Simulation summary

Calculations on a (010)-oriented surface of Ge1 Ir1 in Pnma (5.3 Å film) with WC yield a vacuum work function of 5.0 eV.